Within MACE-MPA-0 (machine-learned potential), the (110) surface of cubic Mn1 Ru1 Sn1 Ti1 (F-43m, No. 216) (8.7 Å film) is found to have a surface energy of 1.64 J/m².